DFT results

We ran DFT-PBE on GeO6SiZr (P2, no. 3) and found that its calculated density is 2.840 g/cm^3, its avg. NN distance rNN is 1.717 Å, its a-axis length is 5.378 Å, its cell parameter along the b axis is 6.178 Å, its lattice constant c is 5.695 Å and its lattice angle β of the conventional cell is 117.2 degrees. We ran PW91 on AlAsGa3P3 (R3m, no. 160) (-3% biaxial strain in the (11-20) plane) and found that its directionally averaged hole effective mass (harmonic mean) is 0.258 m_0. When Al3BSb4 (Pmm2, no. 25) is calculated with DFT-PBEsol, the computed band gap is 0.00 eV. When CoIrSi6Ti (P3m1, no. 156) (at 4.5 GPa) is calculated with DFT-PBEsol, the atomic volume is 14.2 Å^3/atom.